When the orthorhombic NbWMo2 (010) surface (space group Immm, orthorhombic) (film thickness 9.0 Å) is calculated with HISS, the theoretical band gap is 0.00 eV. When the neutral O_{i} defect in clinohedrite (CaH2ZnSiO5) (40-atom cell, μi = μi(pure element)) is calculated with MACE-MPA-0 (machine-learned potential), the formation energy is 1.25 eV. When the orthorhombic IrGa2O6 (100) surface (space group Pnnm, orthorhombic) (film thickness 9.0 Å) is calculated with PBEsol, the work function is 6.84 eV. We ran r²SCAN+D3(BJ) on the Se_{Cl} defect in cubic Cs2TlRhCl6 (space group Fm-3m, cubic) (1 out of 24) and found that its net spin moment of the cell is 1 μB and its largest spin moment on one atom is 0.404 μB. When the Cd_{Sb} defect in tetragonal Zr10AlSnSb4 (space group I422, tetragonal) (with 12.5% cadmium) is calculated with OFR2, the density of states within about 0.4 eV of the Fermi level is 0.767 states/eV per atom. When the rhombohedral BaNiCu2 (11-20) surface (space group R-3m, rhombohedral) (film thickness 6.2 Å) is calculated with HISS (remark: doubtful: it includes the strain energy of another functional's geometry), the surface energy is 0.84 J/m². When an atomically thin sheet of monoclinic ZnPSeS2 (space group C2/m, monoclinic) (2-layer-thick film) is calculated with HSE06+D3, the theoretical smallest direct gap is 3.270 eV. When a slab model of the (001) surface of CoNi (~8 Å slab cut parallel to {10-11} of the hexagonal parent structure, with Fe occupying the outermost Co sites) is calculated with vdW-DF, the density of states within about 0.2 eV of the Fermi level is 1.228 states/eV per atom, the spin polarisation near the Fermi level is -74.42 % and the largest spin moment on one atom is 2.819 μB. We ran vdW-DF2 on tetragonal SrBa2NSb (space group P4/mmm, tetragonal) and found that its bulk modulus is 38 GPa. We ran HSE06 on tetragonal IrZn8 (space group I4/mmm, tetragonal) and found that its theoretical band gap is 0.00 eV. When the (100) surface of Co3Ag2Cu2 (space group I4mm) (4.0 Å film) is calculated with BLYP (remark: doubtful: it includes the strain energy of another functional's geometry), the surface energy is 1.20 J/m². When the Cu_{Ga} defect in Ti2GaC MAX phase (space group P6_3/mmc, hexagonal) (with 25% copper) is calculated with r²SCAN+SOC, the density of states within about 0.4 eV of the Fermi level is 0.476 states/eV per atom. We ran r²SCAN+SOC on the Pd_{Au} defect in tetragonal Ba2AuAg3Sn4 (space group P-4m2, tetragonal) (1 out of 4) and found that its density of states within about 0.4 eV of the Fermi level is 0.464 states/eV per atom. When the neutral v_{Ni} defect (site 2 of 4) in tetragonal V2Ni9Ge (space group P4/mmm, tetragonal) (48-site supercell) is calculated with r²SCAN+rVV10, the density of states within about 0.4 eV of the Fermi level is 0.838 states/eV per atom, the spin polarisation near the Fermi level is 39.50 %, the net spin moment of the cell is 6.388 μB and the largest spin moment on one atom is 0.804 μB. We ran PET-OMat-S+D3(BJ) (machine-learned potential) on monoclinic VTeI (space group P2_1/m, monoclinic) and found that its bulk modulus is 34 GPa. We ran MS-PBEl on monoclinic SnPd7Te8 (space group Cm, monoclinic) (long dopant–dopant distance) and found that its density of states within about 0.4 eV of the Fermi level is 0.536 states/eV per atom. When monoclinic Al2S3 (space group C2/m, monoclinic) is calculated with HSE06, the shortest distance between two atoms is 2.226 Å. We ran PBEsol on vanadium at the Ti position (11-fold site) in orthorhombic Ti2Si3 (space group Fmmm, orthorhombic) (1 out of 12) and found that its substitution energy is 1.15 eV. We ran PET-OMAD-S (machine-learned potential) on cubic Nb3S (space group Pm-3n, cubic) and found that its shear modulus (Hill average) is 59.83 GPa, its Young's modulus (Hill average) is 159.7 GPa, its elastic constant C11 is 260.9 GPa, its elastic constant C12 is 111.1 GPa, its elastic constant C44 is 51.46 GPa and its Poisson's ratio (Hill average) is 0.335. When tetragonal Pt2CuIn (space group P4/mmm, tetragonal) is calculated with PET-OMat-S (machine-learned potential), the elastic constant C44 is 66.71 GPa, the Poisson's ratio (Hill average) is 0.336, the longitudinal speed of sound in a polycrystal is 4.075 km/s, the transverse speed of sound in a polycrystal is 2.027 km/s and the elastic Debye temperature is 269.7 K. When the Au_{Ag} defect in trigonal Sc3AgIn2 (space group P-3m1, trigonal) (1 out of 6) is calculated with r2SCAN, the density of states within about 0.4 eV of the Fermi level is 0.733 states/eV per atom. When Sr2PtZn7 (space group C222) is calculated with HSE06 (remark: doubtful), the density of states within about 0.4 eV of the Fermi level is 0.371 states/eV per atom. When the orthorhombic Sc3Ir2Cu (100) surface (space group Cmmm, orthorhombic) (film thickness 6.8 Å) is calculated with LDA, the work function is 3.60 eV. We ran optB88-vdW on the neutral V_{Au} defect (site 2 of 4) in triclinic Au7Ag3 (space group P-1, triclinic) (Ag-rich environment, 30 atoms per supercell) (remark: doubtful: it includes the strain energy of another functional's geometry) and found that its formation energy is 1.00 eV. We ran HSE12s on the Mo_{Ta} defect (site 5 of 7) in monoclinic Ta7WC4 (space group Pm, monoclinic) (1 out of 14) and found that its density of states within about 0.4 eV of the Fermi level is 0.290 states/eV per atom. We ran PBEsol on the O_{N} defect (site 1 of 2) in hexagonal Mn4ZnN3 (space group P6_3/mmc, hexagonal) (with 5.56% oxygen) and found that its density of states within about 0.4 eV of the Fermi level is 0.607 states/eV per atom, its spin polarisation near the Fermi level is -18.51 %, its net spin moment of the cell is 51.57 μB and its largest spin moment on one atom is 2.331 μB. When the (010) surface of LiSrAs (space group Pnma) (11.2 Å film) is calculated with MACE-MPA-0 (machine-learned potential), the surface energy is 0.69 J/m². When a slab model of the (110) surface of PdCu4Zn5 (thickness ~8 Å, Al replacing the outermost Zn atoms) is calculated with PBEsol (remark: doubtful), the density of states within about 0.2 eV of the Fermi level is 0.283 states/eV per atom. We ran HSE06 on the tetragonal Cu2CoBr4 (101) surface (space group I-42m, tetragonal) (film thickness 9.9 Å) and found that its ionization potential is 6.61 eV. We ran HSE06 on the (001) surface of Zr2Sn (space group Pnma) (18.2 Å film) (remark: doubtful: it includes the strain energy of another functional's geometry) and found that its surface energy is 1.83 J/m². We ran PBEsol on the neutral Ga_{La} defect (6-fold site) in tetragonal La5Ga2Sn (space group I4/mcm, tetragonal) (32-site supercell) and found that its density of states within about 0.4 eV of the Fermi level is 1.006 states/eV per atom. We ran PBEsol on tetragonal HfCuSiAs (space group P4/nmm, tetragonal) and found that its formation energy is -0.60 eV per atom.